First-principles data

Crystal	System	Functional	Remark	log₁₀ of the net reaction rate per surface site (s⁻¹) at 150 °C, side reactions ignored	log₁₀ of the net reaction rate per surface site (s⁻¹) at 250 °C, side reactions ignored	log₁₀ of the net reaction rate per surface site (s⁻¹) at 350 °C, side reactions ignored
a-HfO₂ (6.7 OH/nm²)	reaction Hf(NMe2)4 → HfC8H24N4(H)* (in which the surface's O-H bond parts, with what it took from the surface in brackets; Hf(NMe2)4 = tetrakis(dimethylamido)hafnium) at a full inhibitor layer of 1-octanethiol (bound by OctSH + OH* → C8H17S* + H2O; 4.2 per nm²), less one molecule per cell,, 10 Pa gas pressure, 1.19 nm² cell	transition-state theory on rev-vdW-DF2//r2SCAN+rVV10	not checked against measurements; from a constrained structure, not a true saddle; one patch of a glass that a learned potential made; the product can fall back, so it assumes a further step that takes 1 s; the top may be a constrained point on the way into the layer; with estimated vibrations	-8.5	-9.9	-11.6